Simulation summary

Crystal, Symmetry, System, Method, Remark, Result
gaseous NiCl2, -, name: nickel dichloride, ωB97M-V//ωB97X-D3(BJ), not checked against measurements, IP_vert 11.49 eV; EA (vertical) 2.88 eV; adiabatic electron affinity (AEA) 2.96 eV; vertical detachment energy of the anion 3.08 eV
gaseous PMe, -, name: methylphosphorus, r2SCAN-D4//ωB97X-D3(BJ), not checked against measurements, IP_vert 9.17 eV; adiabatic ionization potential 8.96 eV; EA (vertical) 0.47 eV; adiabatic electron affinity (AEA) 0.55 eV; vertical detachment energy of the anion 0.55 eV
"Hf(NMe2)4 adsorbed on TiN(111), with a full layer of O in the places of the next N, and H on one O in three", -, 0.62 intact molecules per nm², r2SCAN+rVV10, "an idealized termination; at best metastable, as a reacted form is lower in r2SCAN+rVV10", minimum nonbonded H(ads)···Ti(surf) distance 3.23 Å; largest change in hafnium-nitrogen bond length on adsorption 0.017 Å; largest change in carbon-hydrogen bond length on adsorption 0.010 Å
gas-phase reaction Os(CO)3 → Os(CO)2 + CO, -, -, ωB97M-V//PBE0-D3(BJ), "this method missed its lab check; unsure, as CCSD(T) disagrees; spin-orbit coupling is treated only roughly; a ground state's spin is unsure", BDE at 298 K 166.6 kJ/mol; reaction free energy at 298 K and 1 bar 128 kJ/mol; reaction free energy at 500 K and 1 bar 101 kJ/mol; reaction free energy at 700 K and 1 bar 75 kJ/mol
IrNb3, Pm-3n, r²SCAN geometry, r2SCAN + SOC, -, ρ₀λ figure of merit in the constant-mean-free-path approximation 14.7 ×10⁻¹⁶ Ω m²
gaseous BMe(OH), -, name: hydroxo(methyl)boron, ωB97M-V//ωB97X-D3(BJ), -, B 2p component of the MO hosting the attached electron after geometry relaxation of the anion 40 %; B 2s component of the MO hosting the attached electron after geometry relaxation of the anion 27 %; H 1s component of the MO hosting the attached electron after geometry relaxation of the anion 6 %; O 2p component of the MO hosting the attached electron after geometry relaxation of the anion 5 %; contribution from outside the free atoms' occupied shells to the extra electron's orbital in the optimised anion 18 %; r_rms of the extra electron's orbital in the relaxed anion 2.1 Å
amorphous 1:3:6 indium-gallium-zinc oxide, -, "O atom (bonded to 1 Ga and 3 Zn; 3.92 Å from the defect) at interstitial H (charge +1; as a hydroxyl; nearest metals Ga at 2.4 Å, Zn at 2.4 Å, Ga at 2.6 Å, In at 2.9 Å and Ga at 3.1 Å)", HSE06 on r2SCAN geometries, such values missed their lab check; a learned potential made the glass, ¹⁷O NMR quadrupolar coupling parameter C_Q 3.05 MHz
the reaction CCN* → C2* + N* on Si-terminated NbSi2(10-12), -, -, harmonic transition-state theory on rev-vdW-DF2, this method missed its lab check on barriers; the surface itself rearranges, "lg(k_fwd/s⁻¹) at 200 °C 1.6; lg(k_fwd/s⁻¹) at 300 °C 3.7; lg(k_fwd/s⁻¹) at 400 °C 5.1; log10(k_rev/s⁻¹) at 300 °C, per site at unit coverages 1.8"
cyclo[C(CCH)CCHCHCH]* → cyclo[C(CC)CCHCHCH]* + H* on Al/Co-terminated CoAl(110), -, -, optB88-vdW//rev-vdW-DF2, the same calculation in rev-vdW-DF2 missed its lab check, "ETS − EIS, with the adsorbed reactant as initial state 1.08 eV"
aqueous cleavage of the Si-O bond of SiF2-O in the ring SiF2O(SiH2O)4 (a cluster model of SiO2) by water (helped by H3PO4), -, "associative attack at 1 molar etchant, with 3 more water molecules included explicitly", ωB97M-V/C-PCM//B3LYP-D4, this method missed its lab check, "largest free energy barrier at 25 °C measured from the reactants or any preceding minimum 70.3 kJ/mol; log10 k (Eyring, per bond, k in s⁻¹, 25 °C, 1 M etchant) 0.5"
"(001)-(2×1) surface of Si, clean away from the reaction site", -, "reaction In(CH3)2* → InCH3* + CH3* (decomposition of an adsorbed fragment; the group's CH3 moves to a surface Si atom that is three or more bonds from its site, and its In atom bonds to a surface Si atom that is two bonds from its site) at the two atoms of one dimer (Si-In(CH3)2 and Si-CH3), surface supercell of 2.36 nm²", transition-state theory on r2SCAN+rVV10, this method missed its lab check on barriers; the path was followed in a higher electronic state; the surface rearranged as it relaxed, log10[k(400 °C)/s⁻¹] 11.0; log10[k(600 °C)/s⁻¹] 11.4; log10[k(800 °C)/s⁻¹] 11.7; log10[k(1000 °C)/s⁻¹] 11.8
wurtzite AlN with Li on 12.5% of the cation sites and Hf on 25% of the cation sites, -, "stress-free, one quasi-random Al30Hf12Li6N48 cell", DFT-LDA, not checked against measurements, lattice parameter a 3.282 Å; c 4.782 Å
gas-phase dissociation Zr(MeCp)Me(OMe)⁻ → Zr(MeCp)Me + OCH3⁻, -, -, ωB97M-V//ωB97X-D3(BJ), not checked against measurements, reaction energy for dissociation at 0 K 3.83 eV
a parallel bilayer of MoSe2 in AbA BcB stacking, -, "under a vertical pressure of 0.5 GPa, sites lettered from the bottom, anions in capitals", r2SCAN+rVV10, not checked against measurements, vertical separation between the closest atomic planes of neighboring layers 3.191 Å; change in electrostatic potential from the bottom vacuum to the top vacuum -55.2 mV; in-plane rigid-layer mode frequency 17.9 cm^-1; interlayer breathing mode frequency in the rigid-layer approximation 31.3 cm^-1; VB splitting at K (top two bands) 60 meV; change in average atomic-site electrostatic potential from the bottom layer to the top layer -52.8 mV
OH-terminated amorphous SiO2 (4.1 OH nm⁻²), -, "reaction [C2H3O2]* + Ru(tmm)(CO)3 → [C2H3O2]Ru(tmm)(CO)2* + CO (Ru(tmm)(CO)3 = tricarbonyl(trimethylenemethane)ruthenium) at a full inhibitor layer of acetic acid (bound by AcOH + OH* → C2H3O2* + H2O; 3.4 per nm²), at a gas pressure of 10 Pa, in a 1.45 nm² simulation cell", transition-state theory on rev-vdW-DF2//r2SCAN+rVV10, not checked against measurements; an unconfirmed saddle; one patch of a glass that a learned potential made; the slab has a lower form; with estimated vibrations, "Arrhenius activation energy of the reaction from the adsorbed state at 250 °C 1.78 eV; common logarithm of the forward reaction rate coefficient (per second, from the adsorbed state) at 250 °C -5.3; log10 of the back-reaction rate constant in s⁻¹ at 250 °C 8.0; log10 of the reaction probability per surface collision at 250 °C -18.7"
L12 Rh3Hf, -, r²SCAN geometry, HSE06 hybrid DFT, -, average Fermi velocity 7.01 ×10⁵ m/s